monoclinic SrCaSc2P2O2 [Pm] by HSE06 hybrid DFT -> Sr–neighbour distance averaged over the 2 closest atoms 2.514 Å, Ca–neighbour distance averaged over the 2 closest atoms 2.461 Å